DFT results

Q: What does r²SCAN give for Zn2Cd4SeTe5 (space group P3m1, #156) (+1.5% biaxial strain in the (0001) plane)?
A: The atomic volume is 32.5 A^3/atom.

Q: What does PET-OMAD-S (machine-learned potential) give for Sn3SSe2 (space group C2/m, #12)?
A: The atomic volume is 25.4 A^3/atom.

Task: estimate the PBEsol result for Y6C3SeS2 (space group C2/m, #12).
Answer: atomic volume 18.7 A^3/atom

Q: What does PBEsol give for Ta2Zr2VN5 (tantalum zirconium vanadium nitride) (space group P-6m2, #187)?
A: The atomic volume is 10.7 A^3/atom.

Q: What does PBEsol give for CaCdF4 (calcium cadmium fluoride) (space group P4/mmm, #123)?
A: The atomic volume is 13.2 A^3/atom.

Q: What does rVV10 give for W2O2I5Br3 (space group P1)?
A: The atomic volume is 29.8 A^3/atom.

Task: estimate the HSE06 result for RbZnSb (rubidium zinc antimonide) (space group P63/mmc, #194).
Answer: atomic volume 34.2 A^3/atom

Task: estimate the r²SCAN result for MgHf4InC2 (magnesium hafnium indium carbide) (space group P-6m2, #187).
Answer: atomic volume 17.9 A^3/atom